Simulation summary

monoclinic ordered SnS1.8Se0.2 (Cm), ultrathin sheet, N = 2 layers by PBE+D3(BJ) (remark: doubtful) → electron affinity 5.29 eV
tetragonal NbZrCN (P4/mmm), point defect v_{N}[0], relative to the pure elements, supercell of 32 atoms by GGA-PBEsol → formation energy 3.14 eV